crystal & method & work of separation [J m⁻²] & minimum atom–atom distance between film and substrate [Å] & interface dipole [eV] \\
\hline
CaCN2(01-12) [R-3m] on ZnPdF6(01-12) [R-3] & r2SCAN+rVV10 & 0.872 & 2.09 & -2.97 \\
Fm-3m CaO(100) on P42/mmc PtS(101) & r2SCAN+rVV10 & 1.04 & 2.24 & -2.21 \\